First-principles data

The (10-11) surface of W7Co6 [No. 166] (d_slab = 8.1 Å) was studied in PBEsol, where its surface energy equals 3.7 J/m2. Within HSE06, the (11-20) surface of Nb3VN4 [No. 156] (d_slab = 4.7 Å) (remark: doubtful: it includes the strain energy of another functional's geometry) is found to have a surface energy of 1.2 J/m2.